Simulation summary

We ran revPBE on cubic GeTiO3 and found that its enthalpy of formation is -1.84 eV atom⁻¹.
When rock-salt tin selenide [Fm-3m] is calculated with DFT (LDA), the G_Hill is 33.34 GPa, the E_Hill is 84.15 GPa, the second-order elastic constant C11 is 154.1 GPa, the second-order elastic constant C12 is 11.32 GPa, the second-order elastic constant C44 is 18.90 GPa and the Poisson's ratio from the Hill-averaged bulk and shear moduli is 0.262. Measurements on SnSe (α, Pnma) find a shear modulus of 16 GPa, a Young's modulus of 39 GPa and a Poisson's ratio of 0.22.
When a 2D slab of carbon (C) (in-plane uniaxial ε = +0.5%, ⊥ shortest lattice translation) is calculated with MACE-MPA-0 (machine-learned potential), the E(ε) − E(0) is 0.573 meV per atom and the σ2D (uniaxial, tensile positive) is 1.415 N/m.
When ordered Ge0.625Si0.375 [R3m] is calculated with PET-OMat-S (machine-learned potential), the average volume per atom is 22.4 Å³/atom.
When Ta2AsP [Imm2] (-0.75% biaxial strain in the (001) plane) is calculated with PET-MAD-S 1.6 (machine-learned potential), the E(ε) − E(0) is 1.857 meV per atom and the average in-plane stress (tensile positive) is -2.533 GPa.
When LiCuO2 [Cmcm] is calculated with DFT-PBEsol, the enthalpy of formation is -1.10 eV atom⁻¹.
We ran optB88-vdW on Co4ZnGe3 [R3] and found that its net spin moment is 0.25 Bohr magnetons per atom.
We ran DFT-PBEsol on KTlH4N2 [Pm] and found that its calculated band gap is 0.72 eV.